DFT results

At the r²SCAN level, Mg$_{4}$Pd$_{3}$Cu (space group No. 166) shows a net moment of 0.0 μB/atom.
At the r²SCAN level, ordered Mg$_{0.75}$Cd$_{0.25}$O (space group No. 8) shows a net moment of 0.0 μB/atom.
According to r²SCAN, LiRuO$_{2}$ (space group No. 12) has a net moment of 0.0 μB/atom.
At the HSE06 level, CuRuO$_{4}$ (space group No. 30) shows a net moment of 0.0 μB/atom.
According to r2SCAN+rVV10, ordered InTe$_{0.5}$Se$_{0.5}$ (space group No. 187) has a net moment of 0.0 μB/atom.
At the r2SCAN+rVV10 level, Y3Cu2 (space group P4/mbm) shows a net moment of 0.0 μB/atom.
At the r2SCAN+U+rVV10 level, Cu2CoTeO6 (space group I212121) shows a net moment of 0.0 μB/atom.
At the r²SCAN level, YMnB (space group No. 129) (remark: the magnetic order is undecided) shows a net moment of 0.7 μB/atom.
According to r2SCAN+rVV10, MgSnN$_{2}$ (space group No. 33) has a net moment of 0.0 μB/atom.
According to vdW-DF-cx, ordered MoTe$_{0.5}$S$_{1.5}$ (space group No. 156) has a net moment of 0.0 μB/atom.
At the r²SCAN level, Y$_{4}$BSe$_{3}$ (space group No. 65) shows a net moment of 0.0 μB/atom.
According to r²SCAN, RhPd2Be3 (space group P4/mmm) has a net moment of 0.0 μB/atom.
According to r²SCAN, NiInF$_{6}$ (space group No. 148) (remark: the magnetic order is undecided) has a net moment of 0.4 μB/atom.
According to r2SCAN+D4, paraguanajuatite (Bi$_{2}$Se$_{3}$) has a net moment of 0.0 μB/atom.
According to GGA-PBEsol, Ag$_{2}$BiCuSe$_{4}$ (space group No. 82) has a net moment of 0.0 μB/atom.
At the r²SCAN level, Ni$_{6}$Zn$_{2}$C (space group No. 123) (remark: the magnetic order is undecided) shows a net moment of 0.0 μB/atom.
At the rev-vdW-DF2 level, Mg2In2SeS4 (space group P-3m1) shows a net moment of 0.0 μB/atom.
According to r²SCAN, Ti$_{5}$Ni$_{3}$ (space group No. 63) (remark: the magnetic order is undecided) has a net moment of 0.0 μB/atom.
According to r²SCAN, TaMo$_{2}$O$_{6}$ (space group No. 136) has a net moment of 0.0 μB/atom.
According to r2SCAN+rVV10, Zn$_{2}$In$_{2}$S$_{5}$ (space group No. 186) has a net moment of 0.0 μB/atom.
At the r²SCAN level, Ir$_{2}$In$_{3}$ (space group No. 164) shows a net moment of 0.0 μB/atom.
At the r²SCAN level, ordered In$_{1.75}$Ga$_{0.25}$O$_{3}$ (space group No. 15) shows a net moment of 0.0 μB/atom.
According to r2SCAN+U, mullite-type Bi$_{2}$Fe$_{2}$Al$_{2}$O$_{9}$ has a net moment of 0.0 μB/atom.
According to PBE0, columbite MgNb$_{2}$O$_{6}$ has a net moment of 0.0 μB/atom.